Computed values

According to r2SCAN, CsInO2 (I-42d, #122) has a theoretical energy band gap of 2.47 eV.